First-principles data

Sr2MgBiSb in Cmc2_1, (100) surface, outermost layer Sr2MgBiSb, subsurface Sr2MgBiSb, from the bulk band edges
functional: DFT-HSE06
EA: 2.75 eV